formula & case & method & remark & result \\
\hline
gas-phase reaction ZrCl3(OtBu) → ZrCl3(OH) + Me2C=CH2 & - & ωB97M-V//PBE0-D3(BJ) & not checked against measurements & Gibbs energy of reaction at 500 K and 1 bar -12 kJ/mol \\
gas-phase reaction AlH3(py) → AlH3 + pyridine & py: pyridine & ωB97M-V//PBE0-D3(BJ) & this method missed its lab check & Gibbs energy of reaction at 500 K and 1 bar 55 kJ/mol; Gibbs energy of reaction at 700 K and 1 bar 27 kJ/mol \\